Computed values

orthorhombic intermetallic Mg₅In₄Ga₂ (#55) was studied in DFT-r2SCAN, where its ρλ along the worst axis equals 17.2 ×10⁻¹⁶ Ω m².
triclinic Cm₂B₄O₉ (#2) was studied in DFT-r2SCAN, where its mean atomic volume equals 9.8 A^3/atom.
Within DFT-r2SCAN, tetragonal intermetallic La₂CoInGa (#123) is found to have a Ga 4p PDOS at EF (states/eV/Ga atom) of 0.29.
Within DFT-r2SCAN, monoclinic uranium molybdenum silicide U₂Mo₃Si₄ (#14) is found to have a U 6d orbital occupancy per atom of 3.1, a normalized first moment of the occupied U 6d projected density of states about EF of -3.32 eV, a U 5f orbital occupancy per atom of 2.9, a normalized first moment of the occupied U 5f projected density of states about EF of -0.78 eV, a Mo 4d orbital occupancy per atom of 5.3 and a normalized first moment of the occupied Mo 4d projected density of states about EF of -2.51 eV.
tetragonal calcium nickel ruthenium germanide Ca₂NiRuGe₂ (#115) was studied in DFT-r2SCAN, where its ΔHf equals -0.57 eV/atom.
orthorhombic LaIrGeSi (#63) was studied in DFT-r2SCAN, where its ΔHf equals -1.01 eV/atom.
orthorhombic sodium uranium selenide Na₂USe₄ (#65) was studied in r2SCAN+rVV10, where its U–Se nearest-neighbor distance equals 2.61 angstrom and its Na–Se nearest-neighbor distance equals 2.94 angstrom.
hexagonal strontium cobalt nitride Sr₃CoN₃ (#176) was studied in DFT-r2SCAN, where its Weiss constant θ equals -178 K.
Within DFT-r2SCAN, hexagonal zirconium gold telluride Zr₆AuTe₂ (#189) is found to have a ρλ along the worst axis of 93.2 ×10⁻¹⁶ Ω m².
trigonal barium platinum oxide Ba₅Pt₂O₉ (#150) was studied in DFT-r2SCAN, where its hole eff. mass (ab plane) equals 22 m_e and its hole effective mass along [001] equals 2.7 m_e.
Within r2SCAN+rVV10, trigonal yttrium manganese iron chloride Y₂MnFeCl₂ (#156) is found to have a mean atomic volume of 22.4 A^3/atom.
monoclinic lithium nickel cobalt oxide Li₃Ni₂CoO₆ (#12) was studied in r2SCAN+U, where its average atomic basin volume of lithium from Bader analysis equals 2.9 Å³, its average atomic basin volume of nickel from Bader analysis equals 7.4 Å³, its average atomic basin volume of cobalt from Bader analysis equals 7.0 Å³ and its average atomic basin volume of oxygen from Bader analysis equals 11.5 Å³.
triclinic C₆H₃₄B₂₀N₂O₂ (#2) was studied in r2SCAN+rVV10, where its ΔHf equals -0.22 eV/atom.
cubic rubidium copper iron chloride Rb₂CuFeCl₆ (#225) was studied in r2SCAN+U, where its electron DOS mass mde equals 3.3 m_e, its effective density of states at the conduction band edge at 300 K equals 1.5e+20 cm⁻³, its ΔE to next CB (same spin) equals 0.37 eV, its mh* equals 0.60 m_e, its effective hole mass for density of states calculations equals 1.3 m_e and its Nv at 300 K equals 3.5e+19 cm⁻³.
Within DFT-HSE06, orthorhombic RbHSeO₄ (#19) is found to have a theoretical minimum direct band gap of 6.01 eV and a theoretical SOC-corrected band gap of 6.01 eV.
CoPt6Ga (P4/mmm) was studied in DFT-r2SCAN, where its Fermi-level DOS including spin-orbit effects equals 0.83 per eV per atom.
monoclinic TeSe₃O₉ (#9) was studied in DFT-r2SCAN, where its ΔHf equals -0.68 eV/atom.
Within DFT-r2SCAN, orthorhombic manganese aluminum boride Mn₃Al₂B₂ (#65) is found to have a single-crystal elastic constant C44 of 138 GPa, a single-crystal elastic constant C55 of 139 GPa and a single-crystal elastic constant C66 of 138 GPa.
Within DFT-r2SCAN, orthorhombic intermetallic TiPdPt (#62) is found to have a ρλ along the worst axis of 32.1 ×10⁻¹⁶ Ω m².
orthorhombic intermetallic CaAu₂ (#74) was studied in DFT-r2SCAN, where its Ca 3d PDOS at EF (states/eV/Ca atom) equals 0.25 and its Au 5d PDOS at EF (states/eV/Au atom) equals 0.047.
Within DFT-HSE06, monoclinic C₂H₂N₁₀Rb₂ (#14) is found to have a theoretical band gap Eg of 5.63 eV.
Within DFT-r2SCAN, Sc6In2N (Fm-3m) is found to have an average atomic basin volume of scandium from Bader analysis of 13.8 Å³, an average atomic basin volume of indium from Bader analysis of 40.0 Å³ and an average atomic basin volume of nitrogen from Bader analysis of 14.8 Å³.
orthorhombic intermetallic Hf₂RhIr (#63) was studied in DFT-r2SCAN, where its ⟨ε2^inter⟩ (800–2500 nm) equals 30.
tetragonal intermetallic Sr₂Pt₃Zn₄Sn (#115) was studied in DFT-r2SCAN (remark: metallic, and in good metals electrons carry most of the heat), where its B/G equals 3.15, its longitudinal acoustic velocity equals 3.68 km s⁻¹, its shear sound velocity equals 1.74 km s⁻¹, its Debye sound velocity vD equals 1.96 km s⁻¹, its ΘD equals 214 K and its κL,min equals 0.54 W/m·K.
Within r2SCAN+U+rVV10, tetragonal cesium copper mercury bromide Cs₂CuHgBr₆ (#139) is found to have a Cs 5p orbital occupancy per atom of 6.0, a VBM-referenced center of mass of the occupied Cs 5p partial DOS of -7.01 eV, a Cu 3d orbital occupancy per atom of 9.5, a VBM-referenced center of mass of the occupied Cu 3d partial DOS of -3.39 eV, a Hg 5d orbital occupancy per atom of 9.9 and a VBM-referenced center of mass of the occupied Hg 5d partial DOS of -6.31 eV.
Zr3Cu3O (Fd-3m) was studied in DFT-r2SCAN, where its CIELAB lightness equals 79, its CIELAB a* (+ red, − green) equals 2, its b* (CIELAB color) equals 10 and its C*ab equals 10.
tetragonal cadmium gallium tin arsenide CdGa₂SnAs₄ (#121) was studied in r2SCAN+rVV10, where its bulk modulus B0 equals 65 GPa.
Within DFT-r2SCAN, monoclinic sodium manganese tin sulfide Na₂MnSn₂S₆ (#12) is found to have an EFG Vzz (Na) of -0.38 ×10²¹ V/m², an asymmetry parameter of the electric field gradient at Na of 0.33, a Na quadrupolar coupling constant CQ (absolute value) of 0.957 MHz, a highest nuclear quadrupole resonance frequency of sodium of 0.487 MHz, an EFG Vzz (Mn) of -1.69 ×10²¹ V/m² and an asymmetry parameter of the electric field gradient at Mn of 0.01.
Within DFT-HSE06, cubic Ca₄P₂Se (#227) is found to have a theoretical minimum direct band gap of 2.00 eV and a theoretical SOC-corrected band gap of 2.00 eV.
Within r2SCAN+rVV10, orthorhombic CsLaCdPo₃ (#63) is found to have an average atomic basin volume of cesium from Bader analysis of 40.2 Å³, an average atomic basin volume of lanthanum from Bader analysis of 24.3 Å³, an average atomic basin volume of cadmium from Bader analysis of 24.8 Å³ and an average atomic basin volume of polonium from Bader analysis of 52.8 Å³.
Within r2SCAN+rVV10, orthorhombic silver telluride AgTe₂ (#58) is found to have an Ag 4d PDOS at EF (states/eV/Ag atom) of 0.17, a Te 5s PDOS at EF (states/eV/Te atom) of 0.009 and a Te 5p PDOS at EF (states/eV/Te atom) of 0.58.
Within DFT-r2SCAN, Sc8NSe4S3 (R-3m) is found to have a mean atomic volume of 18.2 A^3/atom.